Compound	Space group	Case	Method	Remark	Result
Si dangling bond backed by two C and one N near the nitrided SiO2/4H-SiC(11-20) interface	-	0.6 Å into the 4H-SiC from interface 1, total charge 0, reaction: Si• + H2O → Si-OH + H	r2SCAN	one path at one site in one model; an end point may not be fully relaxed; more than one step, with one saddle converged; the path dips below its end; only H's modes are counted; not checked against measurements	ZPE correction to the forward barrier (H) -0.195 eV; forward-barrier shift from zero-point motion with deuterium -0.138 eV; ΔZPE‡_rev (H) 0.017 eV; zero-point contribution to the barrier of the back reaction with deuterium 0.012 eV; ZPE(final state) − ZPE(initial state), H isotope -0.211 eV; ZPE correction to the reaction energy (D) -0.150 eV
aqueous I⁻	-	singlet	ωB97M-V/SMD//B3LYP-D4 with no outer waters	-	IAO-derived charge q on the most negatively charged ligating atom -1 e
otherwise H-passivated Si(001)-(2×1) surface	-	band of the rock of SiH2 bonded to two Si (one mode per cell) at the reacting site before the step Cl* + H* → HCl(g) (with both atoms from the first of two neighbouring top atoms that aren't dimerised (SiH-Cl and SiH-H); each site atom also has an outer H), 2.4 nm² cell	PBEsol	not checked against measurements; less sure, as it couples to atoms that were held; rough, from few k-points	IR intensity per cell summed over both in-plane directions 15 km/mol
amorphous SiO2 surface with an OH density of 4.1 nm⁻²	-	reaction O-H* + O-Co(C5H5)* → (O)2Co* + CpH (later ligand exchange; following O-H* + CoCp2 → O-Co(C5H5)* + CpH; the grafted Co is bonded to one O and one OH of the surface), 1.45 nm² cell	HSE06-D3(BJ)//r2SCAN+rVV10	r2SCAN+rVV10 missed its lab check on barriers; a spin crossing wasn't calculated; one patch of a glass that a learned potential made	activation energy Ea 0.75 eV; reverse activation barrier measured from the adsorbed final state 0.45 eV; ΔE‡_overall, largest rise from any state to a subsequent one, desorption step included 1.47 eV
η-TiNi3	-	r2SCAN structure	LAK + Boltzmann transport with a constant relaxation time	the same calculation in r2SCAN missed its lab check on Hall coefficients for a constant mean free path; a component's sign depends on the scattering that is assumed	weak-field ordinary Hall coefficient at 295 K with the magnetic field along the a axis 30.1 ×10⁻¹⁰ m³/C; low-field ordinary Hall coefficient RH at 295 K for B ∥ c 81.1 ×10⁻¹⁰ m³/C; orientationally averaged weak-field ordinary Hall coefficient at 295 K 47.1 ×10⁻¹⁰ m³/C
N in place of one Ta atom 0.6 Å below the N-terminated ε-TaN(10-11) surface	-	N relaxes off the site	RPBE on rescaled rev-vdW-DF2 geometries	the same calculation in rev-vdW-DF2 missed its lab check on pure metals; metastable, as the impurity lies over 1 eV lower away from the site	N-on-Ta defect formation energy E_f (chemical potentials: gas-phase NH3 − 3/2 H2 for N, elemental solid for Ta) 2.80 eV
Ge–O bond cleavage in GeF3-OSiH3 (a cluster model of SiGe oxide) by aqueous OH⁻	-	3 further explicit waters, etchant at 1 mol/L, associative path	r2SCAN-D4/SMD//B3LYP-D4	this method missed its lab check	Gibbs free energy of the fourth transition state (Ge-O bond cleavage) relative to the separated reactants at 25 °C -99.4 kJ mol⁻¹; free energy of the product complex with respect to the isolated reactants at 25 °C -115.7 kJ mol⁻¹
amorphous InGaZnO4	-	O atom (bonded to 1 In, 1 Ga and 1 Zn; 3.65 Å from the defect) at interstitial H (charge +1; as a hydroxyl; nearest metals Ga at 2.4 Å, Ga at 2.6 Å, In at 2.7 Å, In at 2.8 Å and In at 2.8 Å)	LAK on r2SCAN geometries	such values missed their lab check; a learned potential made the glass	¹⁷O quadrupolar coupling constant C_Q 5.13 MHz
electron-impact ion-pair formation from gas-phase InCl(OH2) giving In(OH2)⁺ and Cl⁻	-	-	r2SCAN-D4//ωB97X-D3(BJ)	not checked against measurements	Eth (thermochemical, 0 K) 6.24 eV
F atom elimination from (SiF3)2O upon gas-phase electron capture to leave the SiF3OSiF2⁻ anion	-	parent molecule: hexafluorodisiloxane	B2GP-PLYP-D3(BJ)//ωB97X-D3(BJ)	not checked against measurements	Eth (thermochemical, 0 K) 4.33 eV
Si monomer on Cu(100)	-	-	r2SCAN+rVV10	-	place-exchange energy with a surface atom 0.101 eV
the reaction CH3OH* → CH2OH* + H* on Rh(111)	-	-	harmonic transition-state theory on RPBE//rev-vdW-DF2	-	log10(kf/s⁻¹) at 200 °C 4.1; log10(kf/s⁻¹) at 300 °C 5.5; log10(kf/s⁻¹) at 400 °C 6.5; log₁₀(k_−1/s⁻¹), reverse step, per site with θ = 1 for each reacting adsorbate, T = 300 °C 6.6; log10 of the reaction probability per incident gas molecule at 300 °C -10.7
aqueous etching reaction in which HF acts with H3PO4 to split the Si–N bond of Si(NH2)3-N(SiH3)2 (a model cluster for Si3N4)	-	3 further explicit waters, etchant at 1 mol/L, its parts already together, associative path	ωB97M-V/C-PCM//B3LYP-D4	this method missed its lab check; the change with temperature is unreliable; probably overstates the barrier, as another protonated group would leave first; ωB97M-V's Si-N barriers are far below those from measured etch rates	log₁₀(k_TST/s⁻¹) per bond (80 °C, [preassociated etchant] = 1 M) -4.9; log₁₀(k_TST/s⁻¹) per bond (160 °C, [preassociated etchant] = 1 M) -1.5
gas-phase dissociation FeCpCl(CO)⁺ → FeCp(CO) + Cl⁺	-	-	ωB97M-V//ωB97X-D3(BJ)	not checked against measurements	0 K dissociation energy 8.83 eV
amorphous In-Ga-Zn-O (In:Ga:Zn = 1:1:4)	-	Zn atom (neighbours O at 1.92, 1.97, 1.99 and 2.03 Å; H at 2.02 Å; nearest metal Zn at 2.94 Å; 2.02 Å from the defect) at interstitial H (charge 0; as H on metal; nearest metals Zn at 1.8 Å, Zn at 2.0 Å, In at 2.4 Å, Zn at 2.6 Å and In at 3.0 Å)	r2SCAN	a learned potential made the glass; the structure isn't a minimum in HSE06; the isotropic part lacks core polarization; this form is never the stable one in HSE06	⁶⁷Zn isotropic hf coupling -23.5 MHz; ⁶⁷Zn hyperfine tensor eigenvalue closest to zero -14.7 MHz; ⁶⁷Zn hyperfine tensor eigenvalue of second-largest magnitude -26.6 MHz; largest-magnitude principal component of the zinc-67 hyperfine interaction -29.1 MHz
TiO2:Sn (rutile, 1 Sn_Ti in 8 f.u.)	-	(001) film at 0% biaxial strain, space group C2/m, the ideal rutile cell's axes a ≤ b	PBEsol on r2SCAN+rVV10 geometries	this method missed its lab check	electronic dielectric constant along a 6.80; high-frequency relative permittivity ε∞ in the b direction 6.80; high-frequency dielectric constant along c 8.07
cerium-doped tetragonal-phase HfO2 (P42/nmc), doping level 25% of cation sites	-	stress-free, one quasi-random Hf24Ce8O64 cell	r2SCAN+rVV10	the tetragonal cell is distorted, and is tetragonal only on average	average effective coordination number of Ce 7.6; mean bond distance of Ce to its bonded neighbours 2.311 angstrom; average effective coordination number of Hf 6.4; mean bond distance of Hf to its bonded neighbours 2.134 angstrom; average effective coordination number of O 3.3; mean bond distance of O to its bonded neighbours 2.171 angstrom
bare Cu2O(111)	-	ordered monolayer of the phosphonic acid C11H23O3P (R-PO(OH)2 → RPO3H* + H*, R = undec-10-enyl, H* on a surface anion)	rev-vdW-DF2	not checked against measurements; a non-stoichiometric surface may be more stable; a small difference, which magnifies errors; at one density or more, not every molecule is bonded to the surface; at one density or more, protons moved, so the layer isn't quite the equation's product; at one density or more, includes a rearrangement of the surface	differential reaction energy per molecule from 3.23 to 4.84 molecules/nm² (negative = favorable) -2.3 eV
4H-SiC(0001), with one H on each top Si atom	-	etch step (*C)3SiH + CF3(g) → (*C)3Si• + CHF3(g) (CF3• taking H), 0.98 nm² cell	HSE06-D3(BJ)//r2SCAN+rVV10 with a ωB97M-V cluster correction	not checked against measurements; on the hexagonally stacked one of this polytype's two terraces	binding energy of the reactant to the surface (negative if bound) -0.15 eV; relative energy of the separated products (separated reactants = 0) -0.66 eV; energy of reaction from infinitely separated reactants to surface-bound products prior to desorption -0.78 eV; E_des of the gaseous product 0.12 eV
α-Si3N4	P31c	interstitial H	HSE06	-	shortest H–N bond length, q = +1 1.03 angstrom; shortest H–Si bond length, q = -1 1.56 angstrom
AlB2-type hafnium diboride	No. 191	r2SCAN structure	HSE06 + Boltzmann transport with a constant mean free path	the same calculation in r2SCAN missed its lab check	Hall carrier concentration nH at 295 K (from the magnitude of the mean RH) 0.449 ×10²² cm⁻³; μH/λ at 295 K (mean free path λ in nm) 6.50 cm²/(V s)
the first transition state in the aqueous cleavage of the Si-H bond of Si(OH)3-H by HF	-	3 further explicit waters, etchant at 1 mol/L, associative path; at this point: Si-F forms and 2 H transfers	ωB97M-V/SMD//B3LYP-D4	-	Wiberg bond index of the Si–H bond to the leaving group 0.81; IAO charge on the central Si atom 1.67 e; leaving-hydrogen IAO charge -0.26 e; Wiberg index for the partially formed Si-F bond 0.35
gas-phase ion-pair formation e⁻ + ZrCpF3 → ZrCpF2⁺ + F⁻ + e⁻	-	-	r2SCAN-D4//ωB97X-D3(BJ)	not checked against measurements	Eth (thermochemical, 0 K) 9.95 eV
gaseous Ni(C2Me2)(CO)2⁺	-	doublet, cation of: (2-butyne)dicarbonylnickel	ωB97X-D3(BJ)	-	shortest Ni–C bond length (central atom to ligand) 1.950 angstrom; longest center-to-ligand Ni–C distance 2.110 angstrom; carbon–nickel–carbon angle 102 °; C-Ni-C2Me2 angle 129 degrees